First-principles data

* Mg3Sn5 in Pmmm, on the lattice of In3Sn5: DFT (LDA) (remark: doubtful) density of states within about 0.2 eV of the Fermi energy 0.421 states/eV per atom
* BaPdGa6 in P4/mmm, (001) biaxial strain, ε = +1%: TM (remark: doubtful) density of states within about 0.2 eV of the Fermi energy 0.372 states/eV per atom
* Ti3MoB4 in R-3m, at the lattice parameters of Ti3CrB4: DFT (PBEsol) density of states within about 0.2 eV of the Fermi energy 0.363 states/eV per atom
* NiAuAgIn in F-43m: BLYP density of states within about 0.2 eV of the Fermi energy 0.488 states/eV per atom, Fermi velocity averaged over the Fermi surface 7.782 10⁵ m/s
* V2ReS6 in Cm, uniaxial strain ∥ [010]: +1.5%: vdW-DF-cx density of states within about 0.2 eV of the Fermi energy 0.432 states/eV per atom
* PtAuO2 in P2/m, -3% uniaxial strain along [001]: TM density of states within about 0.2 eV of the Fermi energy 0.378 states/eV per atom
* NbCu7 in Fm-3m, -0.8% biaxial strain in the (001) plane: DFT (PBEsol) (remark: doubtful: a missing or small moment may come from starting with too little spin, or none) density of states within about 0.2 eV of the Fermi energy 1.008 states/eV per atom, maximum spin magnetic moment on a single atom 0.001 μB
* TiVNbN3 in P3m1, at the lattice parameters of TiVCrN3: WC density of states within about 0.2 eV of the Fermi energy 0.531 states/eV per atom
* Hf3VFe4 in P4/mmm: PBEsol+SOC density of states within about 0.2 eV of the Fermi energy 0.704 states/eV per atom, maximum spin magnetic moment on a single atom 0.705 μB, largest absolute orbital contribution to an atom's magnetic moment 0.016 μB
* MoZrW2C4 in P2/m: HISS density of states within about 0.2 eV of the Fermi energy 0.323 states/eV per atom
* Ca2Rh3Pt in R-3m, at 5 GPa: hybrid DFT (HSE06) density of states within about 0.2 eV of the Fermi energy 0.367 states/eV per atom
* PtMo2Se2Te4 in P-6m2, +2% biaxial strain in the (0001) plane, other dimensions held: DFT (r2SCAN) density of states within about 0.2 eV of the Fermi energy 0.342 states/eV per atom